Simulation summary

DFT-HSE06 gives Ti in an interstitial position (Ti<sub>i</sub>) in 4H-silicon carbide (4H polytype, charge +2, spin 1, about C3v symmetry, nucleus: C with 4 Si at 1.85 to 1.89 Å, 3.96 Å from the atom with the most spin, mean of 3 alike) an A<sub>iso</sub>(¹³C) of 7.46 MHz, a dipolar ¹³C hyperfine coupling constant T (A∥ = a<sub>iso</sub> + 2T) of 0.71 MHz, an integrated spin magnetization in the atom's Voronoi volume of 0.011 electrons, an atomic s spin population ρ<sub>s</sub> (PAW sphere) of 0.002 electrons and an integrated p spin density inside the atomic PAW sphere of 0.006 electrons.